compound  space group  system  theory  remark  result
AlCuNi  I4mm  -  revPBE  -  density of states within about 0.2 eV of the Fermi level 0.447 states/eV per atom; mean Fermi velocity 6.570 10⁵ m/s
D022 TiAl3  I4/mmm  +1.6% uniaxial strain along [001], other dimensions held  LDA  without LO-TO splitting  highest zone-center phonon 357 cm⁻¹
HfVN2  R3m  -  PBEsol  doubtful: differences from other cells or methods may come from unequal k-meshes, smearings or other settings  largest spin moment on one atom 0.824 μB
Ti₃Ag  I4/mmm  using the AgAl₃ cell parameters  PBEsol  -  resistivity times mean free path, ρλ (in the basal plane) 9.213 10⁻¹⁶ Ω m²; resistivity times mean free path, ρλ (along c) 13.20 10⁻¹⁶ Ω m²